DFT results

r2SCAN meta-GGA predicts that a Ge_Ga center in Ta4GaTe4Se4 (F-43m) (1 of 4 replaced) has a lattice constant a of 10.96 Å, a mean distance from the doped site to its 4 nearest neighbours of 2.600 Å and a change in volume per atom of 0.098 %. HSE06 hybrid DFT gives a Br_S center (4-fold site) in trivanadium tetrasulfide (P63/m) (dopant: Br, 12.5%) a density of states within about 0.4 eV of the Fermi level of 0.162 states/eV per atom. HSE12s gives a (001)-oriented surface of CaSnF6 (Fm-3m) (4.2 Å slab) a calculated smallest direct gap of 8.303 eV. r2SCAN+rVV10 gives Bi substituting for Ti (5-fold site) in HfTi2GeO8 (Cm) (1 in 6) a net spin moment of the cell of 1 μB and a largest spin moment on one atom of 0.219 μB.